Calculated properties

orthorhombic Ba3VO6 (space group Cmc21, no. 36) was studied in Meep, on r2SCAN with the gap of HSE06, where its wire-grid extinction ratio at 248 nm equals 4.0 dB and its wire-grid transmittance at 248 nm equals 85 %. Fe5Ni2 (space group I4/mmm) was studied in Meep, on r2SCAN, where its wire-grid extinction ratio at 248 nm equals 21.6 dB and its wire-grid transmittance at 248 nm equals 49 %. Within Meep, on r2SCAN, cubic VCr (space group Pm-3m, no. 221) is found to have a wire-grid extinction ratio at 248 nm of 28.2 dB and a wire-grid transmittance at 248 nm of 65 %. tetragonal ScZrBi (space group I4/mmm, no. 139) was studied in Meep, on r2SCAN, where its wire-grid extinction ratio at 248 nm equals 32.1 dB and its wire-grid transmittance at 248 nm equals 47 %. Within Meep, on r2SCAN, orthorhombic Sc2ZnN (space group Cmcm, no. 63) is found to have a wire-grid extinction ratio at 248 nm of 34.0 dB and a wire-grid transmittance at 248 nm of 44 %. tetragonal Sc4HfN4 (space group I4/m, no. 87) was studied in Meep, on r2SCAN, where its wire-grid extinction ratio at 248 nm equals 24.2 dB and its wire-grid transmittance at 248 nm equals 48 %. rhombohedral Nd6RuO12 (space group R-3, no. 148) was studied in Meep, on r2SCAN with the gap of HSE06, where its wire-grid extinction ratio at 248 nm equals 2.7 dB and its wire-grid transmittance at 248 nm equals 89 %. Within Meep, on r2SCAN, tetragonal ScZrN2 (space group P4/mmm, no. 123) is found to have a wire-grid extinction ratio at 248 nm of 30.2 dB and a wire-grid transmittance at 248 nm of 46 %. Within Meep, on r2SCAN+rVV10, shandite-type Ni3Sn2S2 is found to have a wire-grid extinction ratio at 248 nm of 30.5 dB and a wire-grid transmittance at 248 nm of 44 %. cubic ScZrOs2 (space group Fm-3m, no. 225) was studied in Meep, on r2SCAN, where its wire-grid extinction ratio at 248 nm equals 33.0 dB and its wire-grid transmittance at 248 nm equals 53 %. Within Meep, on r2SCAN, α-Sr2CrO4 is found to have a wire-grid extinction ratio at 248 nm of 9.7 dB and a wire-grid transmittance at 248 nm of 59 %. Within Meep, on r2SCAN with the gap of HSE06, rhombohedral Sr8Sb10O27 (space group R-3, no. 148) is found to have a wire-grid extinction ratio at 248 nm of 14.2 dB and a wire-grid transmittance at 248 nm of 55 %. gamma-TiAl (space group P4/mmm, no. 123) was studied in Meep, on r2SCAN, where its wire-grid extinction ratio at 248 nm equals 37.3 dB and its wire-grid transmittance at 248 nm equals 43 %. orthorhombic Sr2PtGa (space group Amm2, no. 38) was studied in Meep, on r2SCAN, where its wire-grid extinction ratio at 248 nm equals 16.2 dB and its wire-grid transmittance at 248 nm equals 40 %. Within Meep, on r2SCAN, orthorhombic Ti3GeN (space group Cmcm, no. 63) is found to have a wire-grid extinction ratio at 248 nm of 35.9 dB and a wire-grid transmittance at 248 nm of 43 %. rhombohedral CoAl3O6 (space group R3, no. 146) (gap: G0W0, wavelength: 248, period: 100, width: 30, height: 150) was studied in Meep, on r2SCAN+U with the gap of G₀W₀@r2SCAN, where its wire-grid extinction ratio at 248 nm equals 11.3 dB and its wire-grid transmittance at 248 nm equals 66 %. Within Meep, on r2SCAN+rVV10 with the gap of HSE06, monoclinic Pb2VO2(SeO3)2Cl (space group P21, no. 4) is found to have a wire-grid extinction ratio at 248 nm of 10.2 dB and a wire-grid transmittance at 248 nm of 69 %. monoclinic Ge5SbTe7 (space group Cm, no. 8) was studied in Meep, on r2SCAN+rVV10, where its wire-grid extinction ratio at 248 nm equals 17.6 dB and its wire-grid transmittance at 248 nm equals 47 %. Within Meep, on r2SCAN, monoclinic Sr2Ti6O13 (space group C2/m, no. 12) (gap: own, wavelength: 248, period: 100, width: 30, height: 150) is found to have a wire-grid extinction ratio at 248 nm of 28.3 dB and a wire-grid transmittance at 248 nm of 46 %. Within Meep, on r2SCAN+rVV10, orthorhombic NaBa2O (space group Cmme, no. 67) is found to have a wire-grid extinction ratio at 248 nm of 3.2 dB and a wire-grid transmittance at 248 nm of 39 %. Within Meep, on r2SCAN with the gap of HSE06, tetragonal Zn2VO4 (space group P4122, no. 91) is found to have a wire-grid extinction ratio at 248 nm of 12.5 dB and a wire-grid transmittance at 248 nm of 65 %. tetragonal Fe11Co5 (space group P4/mmm, no. 123) was studied in Meep, on r2SCAN, where its wire-grid extinction ratio at 248 nm equals 21.1 dB and its wire-grid transmittance at 248 nm equals 51 %. Within Meep, on r2SCAN with the gap of HSE06, tetragonal La2Mn2O3Se2 (space group I4/mmm, no. 139) is found to have a wire-grid extinction ratio at 248 nm of 19.0 dB and a wire-grid transmittance at 248 nm of 53 %. orthorhombic Ba6Ag2Zn (space group Fmmm, no. 69) was studied in Meep, on r2SCAN, where its wire-grid extinction ratio at 248 nm equals 9.3 dB and its wire-grid transmittance at 248 nm equals 33 %. rhombohedral La3MoO6 (space group R-3, no. 148) was studied in Meep, on r2SCAN+U with the gap of HSE06, where its wire-grid extinction ratio at 248 nm equals 5.6 dB and its wire-grid transmittance at 248 nm equals 82 %. orthorhombic Er5Co2Te2 (space group Cmcm, no. 63) was studied in Meep, on r2SCAN+rVV10, where its wire-grid extinction ratio at 248 nm equals 29.2 dB and its wire-grid transmittance at 248 nm equals 45 %. Within Meep, on r2SCAN, tetragonal Zr2PdSb3 (space group P-4m2, no. 115) is found to have a wire-grid extinction ratio at 248 nm of 29.1 dB and a wire-grid transmittance at 248 nm of 51 %. double perovskite Sr2NiMoO6 (space group I4/m, no. 87) was studied in Meep, on r2SCAN+U with the gap of HSE06, where its wire-grid extinction ratio at 248 nm equals 59.0 dB and its wire-grid transmittance at 248 nm equals 41 %. Within Meep, on r2SCAN, Sr2CoO3 (space group Immm) is found to have a wire-grid extinction ratio at 248 nm of 10.7 dB and a wire-grid transmittance at 248 nm of 60 %. monoclinic Na3Ti8O16 (space group Pm, no. 6) was studied in Meep, on r2SCAN, where its wire-grid extinction ratio at 248 nm equals 32.1 dB and its wire-grid transmittance at 248 nm equals 45 %. trigonal In7Sn2 (space group P-31m, no. 162) was studied in Meep, on r2SCAN, where its wire-grid extinction ratio at 248 nm equals 14.1 dB and its wire-grid transmittance at 248 nm equals 52 %. Within Meep, on r2SCAN+U with the gap of HSE06, monoclinic VP2O7 (space group P21, no. 4) is found to have a wire-grid extinction ratio at 248 nm of 9.7 dB and a wire-grid transmittance at 248 nm of 62 %.